DFT results

Q: What does r²SCAN give for the Mn$_{Ga}$-Sn$_{Ga}$ associate in gallium nitride (GaN) (energetically preferred configuration in each charge state) (remark: not checked against measurements)?
A: The lowest principal value of the elastic dipole (positive if it expands the crystal) (charge 0) is 12.2 eV, the middle principal value of the elastic dipole (positive if it expands the crystal) (charge 0) is 12.7 eV and the highest principal value of the elastic dipole (positive if it expands the crystal) (charge 0) is 13.2 eV.

Task: estimate the DD-RSH-CAM result for Pt on Ti's site in tetragonal BaTiO3 (space group P4mm) (remark: the perfect host is probably unstable at 0 K; this charge state isn't settled).
Answer: distance from the Pt atom to its nearest neighbour, O (charge -1) 2.04 Å, displacement of the Pt atom from the lattice site (charge -1) 0.11 Å, distance from the Pt atom to its nearest neighbour, O (charge -2) 2.05 Å and displacement of the Pt atom from the lattice site (charge -2) 0.14 Å

Task: estimate the RPBE//rev-vdW-DF2 result for the reaction RhF5* → RhF4* + F* on Si-terminated MnP-type RhSi(011) (axes b < a < c) precovered with 7.6 F per nm² (A = 1.58 nm²) (remark: the surface itself rearranges; the layer rearranges into a higher form than its reference, and a lower one may exist; the search may have missed a lower arrangement of the layer; the clean surface's value is doubtful).
Answer: energy of the transition state less that on the clean surface, both relative to the gas 2.86 eV

Q: What does r²SCAN give for a pair of substitutional tungsten (replacing molybdenum) and interstitial carbon atoms in molybdenum (Mo) (space group Im-3m, cubic) (supercell of 108 sites, pair distance 1.96 Å, 4 shared host neighbours, C with 5 neighbouring Mo)?
A: The change in the relaxation volume on pairing is 0.3 Å³, the largest displacement of a host atom is 0.37 Å, the Bader charge of W is 0.15 e, the shortest W-Mo distance is 2.61 Å, the displacement of W off the lattice site is 0.37 Å and the Bader charge of C is -1.52 e.

Q: What does PBEsol ΔSCF on HSE06 geometries give for a Ga atom (bonded to 4 O at 1.80 to 1.89 Å; 3.4 Å from the defect's centre; 3.4 Å into the amorphous InGaZnO4 from the interface) at an O vacancy with added F (charge +1; 4.0 Å into the amorphous InGaZnO4 from the interface) in a stack of model 2 of an amorphous SiO$_2$ film on amorphous InGaZnO$_4$ (remark: atoms' shifts narrowly missed their lab check; one small model of the interface; includes a wider rearrangement of the stack; atoms move off their sites)?
A: The core-level Ga 2p binding-energy shift (relative to the same atom without the defect) is 0.28 eV, the initial-state part of the Ga 2p shift (relative to the same atom without the defect) is 0.29 eV and the final-state (screening) part of the Ga 2p shift (relative to the same atom without the defect) is -0.01 eV.

Q: What does LAK on r2SCAN geometries give for an O atom (bonded to 2 In and 1 Zn; to 3 In and 1 Zn without the defect; 2.87 Å from the defect) at an O vacancy (charge +2; the missing O was bonded to 1 In and 3 Zn; nearest metals Zn at 2.0 Å, Zn at 2.0 Å, In at 2.4 Å, Zn at 2.5 Å and Zn at 2.9 Å) in amorphous oxide with a metal composition of In:Ga:Zn = 1:3:6 (remark: such values missed their lab check; a learned potential made the glass)?
A: The quadrupole coupling C_Q of ¹⁷O is 4.58 MHz.

Q: What does HSE06 give for interstitial Fe in β-Ga2O3 (space group C2/m) (charge +3, 5 unpaired electrons) (remark: rough, as a distortion around the defect is nearly unstable)?
A: The on-site force constant of Fe (softest direction) is 17.1 eV/Å², the on-site force constant of Fe (intermediate direction) is 20.4 eV/Å² and the on-site force constant of Fe (stiffest direction) is 25.2 eV/Å².

Q: What does ωB97M-V/SMD//B3LYP-D4 give for the aqueous cleavage of the Si-O bond of SiF$_3$-OSi(CH$_3$)$_3$ (a cluster model of a silylated oxide or low-k film) by water (microsolvated by 3 additional waters, in pure water, associative channel) (remark: this method missed its lab check)?
A: The Gibbs energy of the reactant complex relative to the separated reactants (25 °C) is 27.7 kJ/mol, the Gibbs energy of the first intermediate relative to the separated reactants (adduct, 25 °C) is 20.9 kJ/mol, the Gibbs energy of the second intermediate relative to the separated reactants (adduct, 25 °C) is 23.7 kJ/mol, the Gibbs energy of the third intermediate relative to the separated reactants (adduct, 25 °C) is 26.7 kJ/mol and the Gibbs energy of the fourth transition state relative to the separated reactants (Si-O breaks, 25 °C) is 41.1 kJ/mol.